Simulation summary

PBEsol predicts that potassium lithium hafnium selenide (K₂Li₂HfSe₄) (C2/m) (remark: doubtful) has a hole mass (harmonic mean over directions) of 0.501 m_e.